Calculated properties

uncovered (111) face of copper, band of the symmetric Mo-O stretch of O bonded to Cu and Mo (one mode per cell) at the reacting site after the step MoO2Cl2 → MoO2Cl* + Cl*, 0.9 nm² cell; rev-vdW-DF2 (remark: such values missed their lab check in r2SCAN+rVV10; the product may have lower forms); harmonic wavenumber: 866 cm^-1
Co_Al substitutional defect at the Σ11 (113)/[1-10] symmetric tilt GB in L1₂ Al3Sc, 1.81 solute atoms per nm²; r²SCAN + Landauer transport (remark: this method missed its lab check on pure metals' clean boundaries; the solute hardly binds there; the solute's site lies off the boundary plane; what a magnetic solute adds depends strongly on the functional; the functionals differ on the solute's moment; may not be converged); spin-resolved specific resistance (spin up): 3.77 fΩ m²; spin-down areal resistance: 3.62 fΩ m²
HZO (HfZrO4) (Pc), Ta-O pair (Ta_Hf–O_i), polar orthorhombic phase, Hf and Zr in alternate (001) planes, charge -2, spin 1/2, about C1 symmetry; PBEsol on HSE06 geometries; net spin magnetization summed over all Hf sites: 0.08 electrons; net spin magnetization summed over all O sites: 0.28 electrons; net spin magnetization summed over all Ta sites: 0.56 electrons; net spin magnetization summed over all Zr sites: 0.08 electrons
ditantalum nitride (Ta2N) (P-31m), In diffusing interstitially; PBEsol on r²SCAN geometries (remark: not checked against measurements); migration barrier within the (001) plane: 1.41 eV; E_m (3D), upper bound: 3.26 eV; solution energy at the highest saddle point, relative to bulk In: 10.52 eV
S on O's site near the interface of amorphous HfO2 on monolayer MoS2, 0.9 Å into the amorphous HfO2 from interface 2, at a site bonded to 3 Hf, Fermi level at the VBM of monolayer MoS2, against orthorhombic S8 and O2 molecules; HSE06+D3(BJ) (remark: one site in one model; not checked against measurements); formation energy of the defect with charge q = 0: 2.29 eV
zircon (ZrSiO4), vacancy-H pair (v_O–H_i), charge +1, Cs symmetry, local vibrational mode: the 2nd highest of 2, a bend or wag of H across its bond to Si, in a phonon gap; DFT-r2SCAN (remark: the H fills the vacancy); proportion of the vibrational mode's kinetic energy localised on the hydrogen of the defect: 0.88; fraction of the mode's kinetic energy on a Si atom 1.52 Å from the defect's H atom: 0.03; angle of the mode eigenvector to the crystallographic c axis at the defect's hydrogen atom: 90 °
Al vacancy near the interface of SiO2 on the polar faces of Al0.25Ga0.75N, 3.9 Å into the Al0.25Ga0.75N from interface 2, the N face, (000-1), of Al0.25Ga0.75N against SiO2, at a site bonded to 4 N; DFT-HSE06 (remark: one site in one model; the defect moves or rebonds away from this site); net magnetic moment (spin only) in charge state +4: 1 μB; shortest N-N distance across the vacancy in charge state +4: 1.26 angstrom; peak single-atom spin from Hirshfeld population analysis, on N, in the +4 charge state: 0.73 μB
aqueous cleavage of the Si-O bond of Si(OH)2-O in the ring Si(OH)2O(SiH2O)3 (a cluster model of SiO2) by F⁻ with NH4⁺, 3 further explicit waters, etchant at 1 mol/L, its parts already together, associative path; B3LYP-D4/C-PCM (remark: this method missed its lab check); Gibbs free energy increase at 25 °C between the two points that define the ωB97M-V barrier: 70.0 kJ/mol
amorphous InGaZnO4 (cooled at 3 K/ps), nearest metal to an H on metal at an O vacancy holding one H (charge -1; with two electrons trapped on metals); LAK ΔSCF on r²SCAN geometries (remark: not checked against measurements; a learned potential made the glass; without the cell's charged background, about 0.2 eV higher per unit of positive charge; some sites may ionize in a larger cell; most sites are probably less stable than at charge +1); In 3d binding energy minus its mean value in the defect-free film (averaged over 6 In sites): -0.10 eV; lower end of the range of In 3d binding-energy shifts ΔE_b at 6 In sites (zero at the In mean of the film without defects): -0.57 eV; highest In 3d core-level shift among 6 In sites, relative to the mean In 3d binding energy of the defect-free film: 0.24 eV
aluminum phosphide (AlP) (F-43m), in tension along [100], other stresses relaxed; DFT-r2SCAN (remark: on a k-mesh that may miss the band edges); calculated E_g at 12.5% strain in tension: 1.44 eV; calculated E_g at 15% strain in tension: 1.34 eV; calculated E_g at 17.5% strain in tension: 1.24 eV; calculated E_g at 20% strain in tension: 1.14 eV; calculated E_g at 22.5% strain in tension: 0.89 eV; calculated E_g at 25% strain in tension: 0.61 eV
dititanium nitride (Ti2N) (P4_2/mnm), B at an interstitial site, another low site, B takes a site of N and pushes that atom out, B next to 6 Ti and 1 N, host N displaced off the lattice sites, 0.18 Å from the nearest ideal N site; RPBE on rescaled r²SCAN geometries (remark: not checked against measurements); ZPE-uncorrected site energy measured from the r2SCAN-preferred boron site (coordination of 6 Ti and 2 N): 0.10 eV
a-SiO2 (4.1 F/nm²), surface O atom (bonded to 2 Si, and to Al of the adsorbate; 0.6 Å below the adsorbate-free surface's top heavy atom) beside intact adsorbed AlCl3, coverage 0.69 per nm²; PBEsol ΔSCF on r²SCAN+rVV10 geometries (remark: its lab check passed, but had no case like this; one small patch, and a learned potential made the glass; the surface is metastable, as it has a lower form); O 1s binding energy (referenced to the vacuum level of the adsorbate-free surface, calibrated to one measured line): 539.86 eV; O 1s binding energy shift relative to the substrate peak: 1.09 eV
monoclinic hafnium oxide (P2_1/c), Lu-Ti pair (Lu_Hf–Ti_Hf), charge +1, spin 1, about C1 symmetry, nucleus: Ti with 7 O at 1.82 to 2.22 Å, part of the defect, 2.08 Å from the atom with the most spin; DFT-HSE06 (remark: transition-metal guests' couplings missed their lab check; the orbital term is left out, and may be large); ⁴⁷Ti anisotropic hyperfine coupling b (A∥ = a + 2b): -0.13 MHz
AlN constrained to the flat-layered hexagonal structure and containing 6.25% Ca on a cation basis plus compensating V_N on 2.08% of the N sublattice, stress-free, one quasi-random Al45Ca3N47 cell; DFT-r2SCAN (remark: not checked against measurements); a-axis lattice parameter: 3.338 angstrom; lattice parameter c: 4.193 angstrom
boundary diffusion of interstitial F along the [001]-axis Σ5 (310) symmetric tilt grain boundary in CsCl-type RuAl; DFT-PBEsol (remark: not checked against measurements); diffusion barrier along [001]: 0.14 eV; diffusion barrier along [1-30]: 2.52 eV; lowest-direction migration energy relative to bulk: 0.02 eV; migration barrier in the easiest direction minus the bulk's, plus the segregation energy: -2.69 eV
V_Ge center in the near-interface region of SiO2-on-Si0.5Ge0.5(001) with Si0.5Ge0.5 strained in plane to Si, 9.0 Å into the Si0.5Ge0.5 from interface 2, at a site bonded to 2 Ge + 2 Si; DFT-r2SCAN (remark: one site in one model; a nearby site is lower; a lower state of another sort isn't counted; not converged with the cell's size; the same calculation in HSE06 missed its lab check); ε(-1/-2) − E_VBM, Si0.5Ge0.5: 0.25 eV